DFT results

rev-vdW-DF2 run on Pd substituting for S in free-standing monolayer 2H-MoS2 finished: most stable charge with Fermi level in mid gap = 0.00 e
r²SCAN+rVV10 run on interstitial hydrogen within the layer of free-standing single-layer 2H-WS2 finished: most stable charge with Fermi level in mid gap = 1 e
r²SCAN+rVV10 run on single Se vacancy in suspended monolayer 2H-WSe2 subjected to 2% equibiaxial tension finished: most stable charge with Fermi level in mid gap = 0.00 e